Calculated properties

alpha-Al2O3, substitutional Mg on the Al site complexed with substitutional Ge on the Al site, charge +1, spin 1/2, about C1 symmetry, nucleus: O with 4 Al at 1.84 to 2.06 Å, 2.73 Å from the atom with the most spin / DD-PBE0 on HSE06 geometries (remark: HSE06, which gave the structure, may spread the hole too far) / a_iso(¹⁷O) -3.30 MHz / axial component of the ¹⁷O hyperfine tensor, (A∥ − A_iso)/2 -7.13 MHz / ¹⁷O nuclear quadrupole coupling e²Qq/h 2.27 MHz / Voronoi atomic spin population ρ 0.037 electrons
baddeleyite-type HfO2, substitutional Zr on the Hf site complexed with substitutional C on the O site, charge +3, spin 1/2, on the O site with 3 Hf at a mean 2.08 Å, about C1 symmetry, nucleus: O with 1 C at 1.38 Å, 1 Hf at 2.19 Å and 1 Zr at 2.22 Å, 1.38 Å from the atom with the most spin / r²SCAN on HSE06 geometries (remark: in a test radical the isotropic part was over 25% off the all-electron value) / a_iso(¹⁷O) -20.4 MHz / axial component of the ¹⁷O hyperfine tensor, (A∥ − A_iso)/2 -17.7 MHz
monoclinic ZrO2 [P21/c], Si on Zr's site next to interstitial H, charge 0, spin 1/2, about C1 symmetry, nucleus: O with 1 Si at 1.64 Å and 2 Zr at 2.16 to 2.17 Å, 1.64 Å from the atom with the most spin / hybrid DFT (HSE06) (remark: this charge is never the stable one) / a_iso(¹⁷O) -14.0 MHz / axial component of the ¹⁷O hyperfine tensor, (A∥ − A_iso)/2 -6.24 MHz / ¹⁷O nuclear quadrupole coupling e²Qq/h 2.47 MHz / quadrupole asymmetry parameter 0.81 / Voronoi atomic spin population ρ 0.033 electrons / s contribution to the site's PAW-sphere spin magnetisation 0.002 electrons